Simulation summary

Calculations on GaAg$_{2}$BSe$_{4}$ (I-4) with strained cells' levels (r2SCAN, without spin-orbit coupling) yield an electrons' deformation potential of 6.5 eV.
With r²SCAN, we obtain for the (10-14) surface of SrZr(BO3)2 (R-3) a surface energy of 0.86 J/m2.
With r2SCAN+U, we obtain for ZrNiPr$_{2}$O$_{6}$ (P2$_{1}$/c) (remark: 4f moments left out) a largest atomic moment of 1.71 μB, a magnetisation of 0.00 T and a lead of parallel spins over the best other order of -4 meV per magnetic atom.
With AMSET without the carriers' screening of phonons (r2SCAN's bands fitted to HSE06's, with spin-orbit coupling), we obtain for AgIn2AsTe2 (Cc) (temperature: 600, bands: hse06, carriers: electrons, doping: 19) a Seebeck coefficient with 10¹⁹ electrons per cm³ at 600 K by AMSET of -94 μV/K.
With Meep, on r2SCAN, we obtain for GaHfGe (Cmcm) a contrast of the mask's dense lines of 91.8 % and a mask's difference in best focus between two pitches of 10.0 nm.
With r²SCAN, we obtain for Mg$_{3}$SrSiN$_{4}$ (Cm) (temperature: 300, grain: 20) a lattice thermal conductivity along c at 300 K by the Boltzmann equation in r2SCAN of 7.34 W/(m K).
With r2SCAN with independent particles and HSE06's gap, we obtain for wurtzite-derived Mg$_{2}$SbN$_{3}$ (gap: HSE06, wavelength: 775, thickness: 500) a spread of the onset of absorption between polarisations of 0.32 eV, an absorption coefficient at 775 nm of 0.00 per μm, a limiting solar efficiency of a film 500 nm thick of 6.6 %, an electronic permittivity by independent particles of 4.74 and a Abbe number of 13.0.
Calculations on MgCd3 (P63/mmc) (gap: HSE06, wavelength: 365, period: 100, width: 30, height: 150) with r2SCAN, with independent particles yield a film's refractive index n at 365 nm of 0.60 and a film's extinction coefficient k at 365 nm of 3.74.
With r²SCAN, we obtain for Sc2ZnGe2 (P4/mbm) a formation energy of -0.71 eV/atom.
With r²SCAN, we obtain for VMgB$_{4}$ (P6/mmm) a volume of 8.7 Å³/atom.
With r²SCAN, we obtain for the (001) surface of Al2Te4O11 (P21/c) a surface energy of 0.72 J/m2.
With r2SCAN+DMFT at 600 K with a fixed double counting, we obtain for Γ-Zn$_{9}$Fe$_{4}$ a resistivity's change with a tenth of the assumed scattering rate of 1 % and a paramagnet's electronic thermal conductivity at 600 K by DMFT of 9.2 W/(m K).